First-principles data

* Li₆O₂Te (space group P3̄1m, no. 162): HSE06 net magnetization 0.00 μB per atom
* KLa₃Te₄ (space group P6₃/mmc, no. 194): r²SCAN+rVV10 V/N 36.0 Å^3/atom